First-principles data

Task: estimate the GGA-PBEsol result for a Ba$_2$NiB$_2$O$_6$(100) slab (C2/m) (12.3 Å thick).
Answer: E$_{surf}$ 0.68 J/m2

Q: What does r²SCAN give for a LaAgPb(11$\bar{2}$0) slab (P6$_3$mc) (7.3 Å thick)?
A: The density of states within about 0.2 eV of the Fermi energy is 0.373 states/eV per atom.

Task: estimate the SevenNet-l3i5 (machine-learned potential) result for neutral antisite Co on the Nb sublattice in Nb$_2$Co$_3$Cu (R$\bar{3}$m) (24-atom supercell, referenced to the pure elements).
Answer: energy of formation 0.45 eV

Q: What does GGA-PBEsol give for a TaMo(001) slab (Pmmm) (11.4 Å thick)?
A: The theoretical E$_g$ is 0.00 eV.

Task: estimate the HSE result for a neutral Lu interstitial in Lu2O2Se (P63/mmc) (30-atom cell, from the pure elements) (remark: doubtful: it includes the strain energy of another functional's geometry).
Answer: energy of formation 5.89 eV

Q: What does PET-OMat-S+D3(BJ) (machine-learned potential) give for the (010) surface of Sc3Cu (Pnma) (13.0 Å film) (remark: doubtful)?
A: The E$_{surf}$ is 1.73 J/m2.

Task: estimate the GGA-PBEsol result for Ta substituting for Zr (site 2 of 3) in Hf5Zr3C8 (P3m1) (1 in 9) (remark: doubtful).
Answer: density of states within about 0.4 eV of the Fermi energy 0.210 states/eV per atom

Task: estimate the HSE result for a MgZn$_3$Te$_4$(11$\bar{2}$0) slab (P3m1) (10.8 Å thick).
Answer: E$_{surf}$ 0.24 J/m2

Task: estimate the GGA-PBEsol result for Pd3Cu2In (C2/m).
Answer: density of states within about 0.4 eV of the Fermi energy 0.302 states/eV per atom

Q: What does HSEsol give for Y4RuIr (C2/c)?
A: The density of states within about 0.4 eV of the Fermi energy is 0.618 states/eV per atom.

Experiment gives CrB2 (P6/mmm) a formation enthalpy of -31 kcal/mol (C32, hexagonal).
Q: What does GGA-PBEsol give for AlB2-type CrB$_2$ (P6/mmm)?
A: The formation energy per atom is -0.37 eV/atom.

Q: What does GGA-PBEsol give for LaYTa2O8 (C2)?
A: The volume is 12.8 A^3/atom.